DFT results

| compound | case | theory | remark | energy relative to the preferred form with site symmetry mm2 [eV] | mean nearest-neighbor distance of Sn [Å] | displacement of Sn from the lattice site [Å] |
|---|---|---|---|---|---|---|
| Si3Ge (P-4m2) with Sn on 0.694% of the Si sites (2.5×10²⁰ cm⁻³) | ordered alloy, periodic array of neutral dopants, site beside 2 Si and 2 Ge, at the undoped r2SCAN lattice, a competing form, moved to the site beside 4 Si, site symmetry -42m | r²SCAN | not checked against measurements | 0.09 | 2.536 | 0.00 |